DFT (r2SCAN) run on (110) cubic strontium fluoride surface [Fm-3m] finished: surface energy = 0.6 J m⁻² [expt.: SrF2 (fluorite, Fm-3m): surface energy 0.42 J/m² (controlled cleavage)]
DFT (r2SCAN) run on CsCu3O4 (cesium copper oxide) [Cmmm] finished: modulus of rigidity = 25 GPa, modulus of elasticity in tension = 65 GPa
DFT-PBEsol run on ZrSiTe [P4/nmm] finished: density = 6.57 g/cm3, E_hull (compound itself excluded from the hull) = -58 meV per atom, DOS at E_F = 0.10 per eV per atom [expt.: density 6.309 g/cm³ (tetragonal, X-ray density from lattice parameters)]
band alignment (HSE06, as a correction to r2SCAN+rVV10) run on (21-31) zinc orthotitanate surface [R-3], against: CdTe finished: ΔE_c relative to CdTe (HSE06, most stable surface) = 1.04 eV, E_v(CdTe) − E_v (HSE06, lowest-energy facet) = 2.51 eV, lowest carrier injection barrier from CdTe calculated with the HSE06 hybrid functional = 1.04 eV
DFT (r2SCAN) run on MgCd4O5 (magnesium cadmium oxide) [I4/m] finished: volume = 12 A^3/atom
DFT (r2SCAN) run on (130) intermetallic Sc4Hf3ZrFe16 surface [Cmm2] finished: surface energy = 2.5 J m⁻²
DFT (r2SCAN) run on LaFe2AsN [Cmcm] finished: bulk modulus = 123 GPa
DFT (r2SCAN) run on NbRe5N3 (niobium rhenium nitride) [P63mc] finished: volume = 12 A^3/atom
hybrid DFT (HSE06) run on Lu2Ti2O5Se2 [Cmmm] finished: theoretical band gap E_g = 1.4 eV
DFT (r2SCAN) run on KNa3GeNb2TeO12 [R3], He_i finished: binding energy E_b of one inserted He atom = -1.24 eV, relaxation volume of one He interstitial = 4.8 Å³, difference in total cell magnetic moment (with minus without one interstitial He atom) = 0.00 μB
hybrid DFT (HSE06) run on Ga2SiO5 [Pnnm] finished: theoretical E_g (direct) = 4.51 eV, theoretical E_g (with SOC) = 4.51 eV, density = 4.52 g/cm3, E_hull (compound itself excluded from the hull) = 95 meV per atom
GW (G0W0 from r2SCAN) run on NaCdInI4 (sodium cadmium indium iodide) [Pnma], start: r²SCAN finished: theoretical band gap E_g = 3.3 eV